First-principles data

Task: estimate the r2SCAN result for TiAuZnAl in Pmmm.
Answer: density 8.983 g cm⁻³, mean distance to the closest neighbouring atom 2.788 angstrom, lattice constant a 3.878 angstrom, lattice parameter b 4.006 angstrom, length of lattice vector c 4.012 angstrom and mean bond length between the Al site and its 12 nearest neighbours 2.804 angstrom